Computed values

Crystal	System	Method	Remark	Increase in IIR per cell, reported as one line of the same peak amplitude [km/mol]
α-cristobalite SiO2(101) slab bearing 4.9 single silanols (≡Si-OH) per square nanometer of surface	gain peak (mostly the symmetric C-H stretch of CH3 bonded to N) in the infrared difference spectrum (after less before, reacting groups only, field normal to the surface, 20 cm-1 line width) of the step Zn-O-H* + Hf(NMe2)4 → Zn-O-Hf(NMe2)3* + HNMe2 (earlier: ZnMe2 binds at O-H and loses Me as CH4, then H2O replaces the grafted group's Me with OH, releasing CH4), cell covering 1.6 square nanometres	r2SCAN+rVV10	not checked against measurements; the product may have lower forms	120